perovskite SrZrO3 with 1 Y for Zr and 1 Nb for Zr in 8 formula units, lowest arrangement found, stress-free, space group P-1; r2SCAN+rVV10 (remark: not checked against measurements); average Y bond length 2.214 Å; minimum Y bond distance d_min 2.194 Å; effective coordination number (ECN) of yttrium 6; maximum Y displacement from the ideal position 0.00 Å; maximum O displacement from the ideal position 0.55 Å